Computed values

amorphous InGaZnO4 of low density (5.53 g/cm³), In atom (bonded to 6 O at 2.11 to 2.30 Å), defect-free, quenched sample 2 | r²SCAN with semicore states (remark: such values missed their lab check, which had only other elements; a learned potential made the glass) | ¹¹⁵In quadrupolar coupling constant C_Q -141 MHz